1. initially bare 4H-SiC(11-20), after adsorbing 11.2 F per nm², 1.07 nm² cell: r2SCAN+rVV10 (remark: a rebuilt layer, which a real surface needn't reach; from a provisional projection) mean F-Si ICOHP (added F bonded to 1 Si) -8.83 eV, mean F-Si bond order ICOBI (added F bonded to 1 Si) 0.67